First-principles data

r2SCAN gives an O atom (bonded to 3 Ga; 2.68 Å from the defect) at an O vacancy holding one H (charge +1; as H on metal; the missing O was bonded to 3 Ga; nearest metals Ga at 1.6 Å, Ga at 2.1 Å, Ga at 2.7 Å, Ga at 2.8 Å and In at 3.3 Å) in amorphous phase of InGaZnO4 (3 K/ps quench) (remark: such values missed their lab check; a learned potential made the glass; includes a lasting rearrangement of the glass) a ¹⁷O QCC (C_Q) of 4.94 MHz and an asymmetry parameter of the nuclear quadrupole interaction of 0.68.